La2PdAu [Pmc21] by DFT-r2SCAN => ρλ product along the least favorable axis 23.0 ×10⁻¹⁶ Ω m²
Ba2Pd6ZnIn [R-3, #148] by DFT-r2SCAN => electron occupation of the 5s subshell per indium atom 1.3, In 5s-band center vs. E_F (occupied states) -5.90 eV, electron occupation of the 5p subshell per indium atom 2.3, In 5p-band center vs. E_F (occupied states) -2.49 eV
Sc2PBr2 [P-3m1] by r2SCAN+rVV10 => formation enthalpy -1.88 eV/atom
Sr2Al2Si [C2/m] by DFT-r2SCAN => ρλ product along the least favorable axis 203 ×10⁻¹⁶ Ω m²
Tl6MgI2Br6 [Fm-3m, #225] by r2SCAN+rVV10 shifted to the HSE06 gap => static refractive index n(0) 2.12, optical permittivity ε_opt 4.48, index of refraction n for 589 nm light 2.24, Abbe's number 12, energy at which direct absorption first reaches 1 per micrometre 3.28 eV, calculated absorption edge offset above E_g 0.13 eV
Ca2YWO6 [P21/c, #14] by r2SCAN+U => shear elastic modulus 70.4 GPa, Young's modulus 182 GPa, lateral contraction ratio ν 0.30, ρ 5.74 g/cm3, B 149 GPa, universal anisotropic index 0.18
CO2 [R-3c, #167] by r2SCAN+rVV10 => electron effective mass 0.70 m₀
Na2Ba6Mn2Ta2O17 [P-3m1, #164] by r2SCAN+U => energy above the convex hull 0.0 meV/atom, ρ 6.12 g/cm3, SOC-corrected formation energy -2.827 eV/atom
SrCoPH [P4/nmm, #129] by DFT-r2SCAN => unscreened Drude plasma frequency ħω_p 3.42 eV, minimum unscreened plasma energy over polarizations 0.33 eV, lowest volume plasmon energy E_p 15.54 eV, solar absorptivity of the opaque material 62 %, daylight transmission at 10 nm thickness 52 %, width of the energy range where the principal components of Re ε differ in sign 0.64 eV
CaYPuO6 [P-31c, #163] by r2SCAN+U => electron occupation of the 4d subshell per yttrium atom 1.1, occupied Y 4d band center relative to the valence band maximum -2.24 eV, electron occupation of the 6d subshell per plutonium atom 1.6, occupied Pu 6d band center relative to the valence band maximum -3.16 eV, electron occupation of the 5f subshell per plutonium atom 4.7, occupied Pu 5f band center relative to the valence band maximum -1.75 eV
Y8C3OSe3 [R-3m, #166] by DFT-r2SCAN => main component V_zz of the EFG tensor at C -0.39 ×10²¹ V/m², C quadrupolar asymmetry parameter η_Q 0.52, main component V_zz of the EFG tensor at O -0.39 ×10²¹ V/m², O quadrupolar asymmetry parameter η_Q 0.00, absolute value of the nuclear quadrupole coupling constant of oxygen 0.239 MHz, highest nuclear quadrupole resonance frequency of oxygen 0.072 MHz
Zr3Au4Ga2 [C2/m, #12] by DFT-r2SCAN => nearest-neighbour Au–Ga distance 2.58 Å, nearest-neighbour Zr–Au distance 2.98 Å, nearest-neighbour Zr–Ga distance 2.99 Å
Rh2Te [Pnma, #62] by DFT-r2SCAN => average Bader volume of Rh 16.4 Å3, average Bader volume of Te 17.7 Å3
C8H7BaNO5 [P-1, #2] by r2SCAN+rVV10 => C45 -2.5 GPa, C46 8.8 GPa, C56 -2.3 GPa
TlPaOBr4 [C2/m, #12] by r2SCAN+rVV10 => electron occupation of the 5f subshell per protactinium atom 1.6, occupied Pa 5f band center relative to the valence band maximum -1.89 eV, electron occupation of the 2p subshell per oxygen atom 4.4, occupied O 2p band center relative to the valence band maximum -3.40 eV, electron occupation of the 4p subshell per bromine atom 5.2, occupied Br 4p band center relative to the valence band maximum -1.30 eV
Mg12Ga6Sn [R-3] by DFT-r2SCAN => unscreened Drude plasma frequency ħω_p 5.07 eV, lowest volume plasmon energy E_p 12.64 eV, localized surface plasmon resonance quality factor −ε_1/ε_2 at 633 nm 1.3, solar absorptivity of the opaque material 17 %, daylight transmission at 10 nm thickness 13 %, width of the energy range where the principal components of Re ε differ in sign 0.00 eV